Computed values

PBE predicts that indium metaphosphate (InP₃O₉) [Cc, No. 9] ((001) in-plane biaxial strain of -1%) has an energy relative to the unstrained cell of 1.265 meV/atom and a mean in-plane stress, positive in tension of -1.152 GPa. non-SCC DFTB (tight binding) gives high quartz (silica) ((10-10) in-plane biaxial strain of +2.4%) an energy relative to the unstrained cell of 10.04 meV/atom and a mean in-plane stress, positive in tension of 5.136 GPa. MACE-MPA-0+D3(BJ) (machine-learned potential) predicts that an isolated sheet of Ge₂PtS₃Se₃ (under an in-plane biaxial strain of +0.5%) has an energy relative to the unstrained cell of 0.580 meV/atom and a mean in-plane stress, positive in tension of 0.513 N/m. LDA gives GeScSbTe₄ [R3m, No. 160] ((0001) in-plane biaxial strain of +0.8%) an energy relative to the unstrained cell of 0.793 meV/atom and a mean in-plane stress, positive in tension of 0.609 GPa. revPBE gives zinc-blende SiGe ([110], [001] shear strain component = +1.12%) an energy relative to the unstrained cell of 0.584 meV/atom and a shear stress of 0.748 GPa. PET-MAD-S 1.6 (machine-learned potential) predicts that monoclinic cobalt monogermanide (+2.4% biaxial (001) strain at constant perpendicular cell length) has an energy relative to the unstrained cell of 15.53 meV/atom and a mean in-plane stress, positive in tension of 7.493 GPa. PET-OMat-S (machine-learned potential) gives a sheet of Ga4Se3S (+1% biaxial strain in its plane) an energy relative to the unstrained cell of 1.686 meV/atom and a mean in-plane stress, positive in tension of 0.853 N/m. rigid-ion Morse (force field) gives barium strontium titanium oxide (Ba₂SrTi₃O₉) [P4mm, No. 99] ((001) in-plane biaxial strain of +0.8%) (remark: doubtful) an energy relative to the unstrained cell of 1.090 meV/atom and a mean in-plane stress, positive in tension of 1.720 GPa. PET-OMat-S (machine-learned potential) predicts that Bi₂CoGeO₆ [R3, No. 146] ((0001) in-plane biaxial strain of -0.75%) has an energy relative to the unstrained cell of 1.294 meV/atom and a mean in-plane stress, positive in tension of -2.186 GPa. r2SCAN+rVV10 predicts that SnGeO₂ [P4/nmm, No. 129] ((001) in-plane biaxial strain of -3%) has an energy relative to the unstrained cell of 22.07 meV/atom and a mean in-plane stress, positive in tension of -7.870 GPa. MACE-MPA-0 (machine-learned potential) gives Ta₂WCo₉ intermetallic [R3m, No. 160] (+1.5% strain along [0001], no Poisson relaxation) an energy relative to the unstrained cell of 3.399 meV/atom and a uniaxial stress, positive in tension of 5.930 GPa. PET-MAD-S 1.6 (machine-learned potential) predicts that indium gallium aluminum nitride (InGaAl₂N₄) [Cm, No. 8] (+4.5% strain along [001], no Poisson relaxation) has an energy relative to the unstrained cell of 23.82 meV/atom and a uniaxial stress, positive in tension of 13.87 GPa. r²SCAN predicts that CaCuP [P63/mmc] (-1.5% biaxial strain in the (0001) plane) has an energy relative to the unstrained cell of 6.040 meV/atom and a mean in-plane stress, positive in tension of -3.410 GPa. PBEsol predicts that potassium tritelluride (K₂Te₃) [Pnma, No. 62] ((001) in-plane biaxial strain of +0.75%) has an energy relative to the unstrained cell of 0.135 meV/atom and a mean in-plane stress, positive in tension of 0.218 GPa. SevenNet-0 (machine-learned potential) gives an isolated sheet of Ge₂AsP (under an in-plane biaxial strain of +4.5%) an energy relative to the unstrained cell of 19.31 meV/atom and a mean in-plane stress, positive in tension of 1.910 N/m. MACE-MPA-0 (machine-learned potential) predicts that lead hafnium titanium oxide (Pb₂HfTiO₆) [P4mm, No. 99] ((001) in-plane biaxial strain of +1.5%) has an energy relative to the unstrained cell of 3.934 meV/atom and a mean in-plane stress, positive in tension of 3.065 GPa.